Calculated properties

According to DFT-HSE06, orthorhombic aluminum tetraoxycarbide (Al4CO4) (Cmc21) has a calculated band gap of 5.19 eV. According to r2SCANh, monoclinic Ba7W4O19 (C2/m) has a formation energy of -2.93 eV per atom. At the DFT-HSE06 level, monoclinic CaYO2(O2) (Cm) shows a calculated least direct gap of 2.30 eV and a calculated band gap with spin-orbit coupling of 2.13 eV. At the r2SCAN+U level, orthorhombic BaPdS2 (Cmcm) shows a density of 4.94 g/cm³ and an energy above competing phases of 5 meV/atom. According to DFT-r2SCAN, Ba2Pd (Pnma) has a net magnetic moment of 0.00 μB per atom. At the HSE06 with spin-orbit coupling level, rhombohedral Sb8S3 (R-3m) shows an inversion energy by HSE06 (negative if inverted) of -0.74 eV, a band gap by HSE06 with spin-orbit coupling of 0.00 eV and a topological band gap by HSE06 of 0.00 eV. At the r2SCAN, quasi-harmonic to first order level, perovskite yttrium scandate shows a mean linear thermal expansion at 300 K by r2SCAN of 7.7 10⁻⁶/K, a mean linear thermal expansion from 300 to 1000 K by r2SCAN of 9.0 10⁻⁶/K, a mean Grüneisen parameter at 300 K by r2SCAN of 1.49 and a thermal pressure coefficient at 300 K by r2SCAN of 3.96 MPa/K. At the DD-r2SCANH with spin-orbit coupling level, trigonal CaMg2Bi2 (P-3m1) shows an excess of the least direct gap over the band gap by DD-r2SCANH of 0.01 eV. According to r2SCAN0, tetragonal Zn2HfO4 (P4122) has a calculated least direct gap of 5.84 eV, a density of 7.65 g/cm³ and an energy above competing phases of 74 meV/atom. At the DFT-r2SCAN level, a (11-23)-oriented surface of rhombohedral La2Mn2Co15 (R-3m) shows a surface energy of 1.76 J/m². According to rev-vdW-DF2, Cs6HgO2 (P-31m) has a calculated band gap of 0.00 eV. At the DFT-r2SCAN level, orthorhombic Ge2N3H (Cmc21) shows a formation energy of -0.21 eV per atom. According to DFT-r2SCAN, orthorhombic YCo3Ni2 (Cmmm) has a largest atomic moment of 1.87 μB, a magnetisation of 0.78 T, a size of the spin polarisation at Fermi level of 65 % and a lead of parallel spins over the best other order of 31 meV per magnetic atom. According to anisotropic Eliashberg theory in r2SCAN, hexagonal Mg4Al3 (P6/mmm) has a superconducting temperature by anisotropic Eliashberg theory in r2SCAN, with any correction for spin-orbit coupling of 1.7 K. At the r2SCAN+rVV10 level, orthorhombic Rb2Zn5Sb4 (Cmcm) shows a bulk modulus of 40 GPa. According to DFT-r2SCAN, a (110)-oriented surface of orthorhombic Er11Ir4Tl9 (Cmmm) has a work function of 3.45 eV.